At the GLLB-SC level, tetragonal CdTe (cadmium telluride) (No. 136) (+2.25% shear strain between [001] and [110]) shows an orientationally averaged effective hole mass (harmonic average) of 0.251 m₀. Experiment gives unstrained CdTe (F-43m) a hole mass of 0.63 m_e.

At the HSE06 hybrid DFT level, cubic ordered Hg0.75Cd0.25S (No. 215) shows a calculated smallest direct gap of 0.803 eV and a median optical transition energy E_med of 4.587 eV.

At the DFT (PBEsol) level, tetragonal Cd1 Ga1 Ge1 In1 N4 (No. 82) (-3% uniaxial strain along [100]) shows a cell volume per atom of 13.1 A^3/atom.

According to SCAN, rhombohedral Cd1 N3 O6 Tl1 (No. 146) (remark: doubtful) has an orientationally averaged effective hole mass (harmonic average) of 1.505 m₀.

At the AM05 level, CoSnBr6 (R-3) shows a total magnetic moment per atom of 0.38 μB/atom.

At the r2SCAN meta-GGA level, monoclinic ordered AgSnSi0.5Ge0.5Se4 (No. 5) (-1% biaxial strain in the (010) plane) shows a cell volume per atom of 29.3 A^3/atom.

According to r2SCAN meta-GGA, tetragonal As2 Mg4 P1 Rb1 (No. 123) has a calculated VBM–CBM gap of 1.64 eV.

At the DFT-LDA level, orthorhombic ordered TiP0.25Sb0.625As0.125 (No. 42) (remark: doubtful: it includes the strain energy of another functional's geometry) shows an E_form of -0.69 eV per atom.

According to r2SCAN+rVV10, tetragonal Co1 Cu1 Se2 (No. 115) (remark: not the ground state; doubtful) has a VRH shear modulus G of 17.40 GPa, an isotropic Young's modulus in the Voigt–Reuss–Hill (VRH) scheme of 43.26 GPa, a second-order elastic constant C11 of 69.71 GPa, a second-order elastic constant C12 of 20.59 GPa, a second-order elastic constant C13 of 14.55 GPa and a second-order elastic constant C33 of 32.80 GPa.

At the OFR2 level, trigonal ordered TiTaS0.5Se3.5 (No. 156) shows a N(E) within ~0.4 eV of EF of 0.425 states/eV per atom.

At the r2SCAN meta-GGA level, tetragonal Cu2 O4 Y1 (No. 88) (+1.5% biaxial strain in the (001) plane) shows a N(E) within ~0.4 eV of EF of 0.232 states/eV per atom, a spin polarization P close to the Fermi level of 86.72 %, a maximum site-projected spin moment of 0.326 Bohr magnetons, an E_strained − E_unstrained of 3.930 meV per atom and a ⟨σ∥⟩ (tension positive) of 4.125 GPa.

At the DFT (PBEsol) level, orthorhombic As1 Cs1 S3 (No. 71) shows a me* of 0.99 m₀.

At the r2SCAN meta-GGA level, NbRu (P4/nmm) shows an E_form of -0.13 eV per atom.

According to DFT (PBEsol), Hf2CrAg (P4/mmm) has an E_form of 0.00 eV per atom.

At the PBEsol+SOC level, tetragonal Fe2 N1 Ni1 Pt1 (No. 123) (at 10 GPa) shows a N(E) within ~0.2 eV of EF of 0.850 states/eV per atom, a maximum site-projected spin moment of 2.531 Bohr magnetons and a maximum on-site orbital magnetic moment (absolute value) of 0.111 Bohr magnetons.

According to DFT (PBEsol), rhombohedral Al2 Ga1 Ni4 Y1 (No. 166) has a second-order elastic constant C33 of 160.1 GPa, a second-order elastic constant C44 of 60.16 GPa, a polycrystalline Poisson's ratio ν (Hill average) of 0.299, a longitudinal acoustic velocity (polycrystalline average) of 5.606 km/s, a transverse acoustic velocity vT in polycrystalline form of 3.001 km/s and a Debye temperature (elastic) of 412.9 K.

According to DFT-LDA, monoclinic C3H3BrN2O3 (No. 11) (-1% biaxial strain in the (001) plane) has a me* of 4.56 m₀.

At the DFT-LDA level, monoclinic Cd1 Mg1 N1 Sc1 (No. 10) shows a N(E) within ~0.4 eV of EF of 0.741 states/eV per atom.

At the PET-MAD-S 1.6 (machine-learned potential) level, tetragonal Mo4 Ti3 (No. 139) shows an E_form of -0.12 eV per atom.

At the r2SCAN meta-GGA level, rhombohedral B2 Ge1 Mg1 O6 (No. 148) shows a strong optical absorption onset E_onset at 10 μm⁻¹ of 6.523 eV, an optical reflectance for 589 nm light of 7.868 %, a n at 589 nm of 1.780, an extinction coefficient at 589 nm of 0.000, a n at 193 nm of 2.120 and an extinction coefficient at 193 nm of 0.120.

According to HSE06 hybrid DFT, rhombohedral AgInS2 (silver indium sulfide) (No. 166) has a calculated VBM–CBM gap of 0.91 eV. When AgInS2 (phase not stated) is measured, the band gap is 1.87 eV (approximate).

According to HSE06 hybrid DFT, Cs2La2TeSe3 (P3m1) (+1% biaxial strain in the (11-20) plane) has a length of lattice vector a of 4.563 Å, a cell parameter along the c axis of 17.18 Å, a crystallographic density Dx of 4.910 g/cm³, a mean nearest-neighbour distance of 3.232 Å, a shortest Te–X distance (X in the first shell) of 3.223 Å and a distance from Te to its farthest first-shell neighbor of 3.234 Å.

At the HISS+SOC level, rhombohedral Cd1 Cu1 La1 Pd1 (No. 160) (on the lattice of LaPdCuZn) shows a N(E) within ~0.2 eV of EF of 0.455 states/eV per atom and a Fermi-surface average of vF of 6.127 10⁵ m/s.

According to MACE-MPA-0 (machine-learned potential), monoclinic Ba3 Ga4 Ge2 (No. 12) (+1.5% biaxial strain in the (001) plane, other dimensions held) has an E_strained − E_unstrained of 3.418 meV per atom and a ⟨σ∥⟩ (tension positive) of 1.234 GPa.